* CHCC* → CH* + C2* on the Al/Cu-terminated θ-CuAl2(101) surface: harmonic transition-state theory on rev-vdW-DF2 (remark: this method missed its lab check on barriers; the surface itself rearranges) lg(k_fwd/s⁻¹) at 200 °C -1.7, lg(k_fwd/s⁻¹) at 300 °C 0.8, lg(k_fwd/s⁻¹) at 400 °C 2.6, base-10 logarithm of the per-site reverse rate constant in s⁻¹ at 300 °C and unit coverages 8.6
* hydroxylated monoclinic HfO2(-111), with 2.3 terminal OH and 2.3 bridging OH per nm², reaction OH* + N2H4 → NHNH2* + H2O (surface group's replacement), 1.31 nm² cell: r²SCAN+rVV10 ΔZPE (adsorbed reactants → transition state) -0.09 eV, ΔZPE‡ relative to the separated reactants 0.02 eV, ZPE(adsorbed pre-reaction complex) − ZPE(separated reactants) 0.11 eV, ΔZPVE from isolated reactants to isolated products -0.03 eV
* BP:Sn (F-43m, [Sn] = 2.7×10²¹ cm⁻³, 6.25% of the B sublattice), periodic array of neutral dopants, at the undoped r2SCAN lattice: DFT (r2SCAN) (remark: not checked against measurements) average relative lattice constant change expected on relaxing the supercell 1.960 %, relative change in lattice parameter per unit dopant concentration 7.32 Å³, computed energy gap change attributable purely to doping-induced lattice strain 0.081 eV
* intermetallic Ni2Al3 (space group P-3m1, No. 164), Ca diffusion via vacancies, on Al's site, paired with a vacancy of Al: DFT (r2SCAN) (remark: not checked against measurements; the host rearranges differently round the pair and the lone vacancy) solute–vacancy binding enthalpy at 0 K (positive when the pair is bound) 2.37 eV
* hexagonal GaN, In_Ga–Mn_Ga pair, charge +2, spin 1, about C1 symmetry: r²SCAN on HSE06 geometries N↑ − N↓ summed over all Ga atoms 0.11 electrons, N↑ − N↓ summed over all In atoms 0.01 electrons, N↑ − N↓ summed over all Mn atoms 1.97 electrons, N↑ − N↓ summed over all N atoms -0.09 electrons
* Al2MgO4 spinel, W_i: DFT (r2SCAN) (remark: the guest may have taken a host atom's site) nearest-neighbour W–O distance, charge state +6 1.84 angstrom, nearest-neighbour W–O distance, charge state +5 1.84 angstrom
* molybdenum nitride Mo2N (space group I4_1/amd, No. 141), Pd_i: PBEsol on r²SCAN geometries (remark: not checked against measurements; the host's order may not be its lowest; the perfect host can distort, which makes this less sure; a lower, disordered structure isn't counted) Pd defect formation energy (reference: elemental bulk Pd) 4.21 eV
* ZrSiO4 (space group I41/amd), Y on Zr's site next to Y on Zr's site, charge -1, spin 1/2, about Cs symmetry, nucleus: Y with 8 O at 2.17 to 2.39 Å, part of the defect, 2.34 Å from the atom with the most spin: hybrid DFT (HSE06) (remark: the isotropic part lacks core polarization) isotropic hyperfine constant a of yttrium-89 3.62 MHz, axial component b of the ⁸⁹Y hyperfine tensor (where A∥ = a + 2b) 0.13 MHz
* Li and Si co-doped wurtzite GaN (12.5% and 25% of cation sites, respectively), stress-free, one quasi-random Ga30Si12Li6N48 cell, uniform polarization reversal through the layered hexagonal structure: HSE06 on r²SCAN+rVV10 geometries computed electronic band gap (at the transition state) 2.84 eV
* Al(CH3)2Cl adsorbed on F-precovered (13.0 nm⁻²) Al-terminated RuAl(100), 1.07 nm² cell: rev-vdW-DF2 (remark: this method missed its lab check on clean surfaces; the surface itself rearranges; the layer rearranges into a higher form than its reference, and a lower one may exist; an adsorbed state may be short-lived) chemisorption or physisorption energy (negative if bound) -1.52 eV
* Hf(HCl)CpNCl adsorbed on Hf/N-terminated HfN(100): optB88-vdW//rev-vdW-DF2 (remark: the same calculation in rev-vdW-DF2 missed its lab check; some starts fell apart, so it may be short-lived) ΔE_f (vs. Hf(s), CH4(g), HCl(g), NH3(g), H2(g)) 0.43 eV
* tungsten silicide WSi2 (space group I4/mmm, No. 139), 0.2 at.% excess W: PBEsol + dilute-defect thermodynamics (remark: the same calculation in r2SCAN missed its lab check on diffusion in compounds; may not be converged with the cell's size) effective activation energy for Si-vacancy-mediated diffusion in the basal plane at 300 °C (formation + migration) 1.38 eV, effective activation energy for W-vacancy-mediated diffusion in the basal plane at 300 °C (formation + migration) 10.53 eV, effective activation energy for diffusion in the basal plane via the W antisite-vacancy pair at 300 °C (formation + migration) 1.21 eV, E_a,eff(Si_i, basal, 300 °C), formation + migration 7.62 eV